Crystal & Space group & Case & Functional & Remark & ΔE_sub [eV] \\
\hline
AuMgPtSc & #216 & substitutional silver on the gold site, sublattice concentration 1/16 & DFT-PBEsol & - & 0.76 \\
Cd3Se2Te2Zn & #6 & substitutional chlorine on the selenium site (next to 3 Cd and 1 Zn), sublattice concentration 1/8 & hybrid DFT (HSE06) & doubtful: it includes the strain energy of another functional's geometry & 1.09 \\